First-principles data

crystal  symmetry  theory  remark  mixing energy relative to ScIn2Te4 and ScAl2Te4 in the Imma structure [meV atom⁻¹]
Sc2AlIn3Te8  C2/m  BEEF-vdW  doubtful: it includes the strain energy of another functional's geometry  -5.592
Sc2Al3InTe8  C2/m  BEEF-vdW  doubtful: it includes the strain energy of another functional's geometry  3.681
InAlScTe4  Imma  BLYP  doubtful: it includes the strain energy of another functional's geometry  -2.290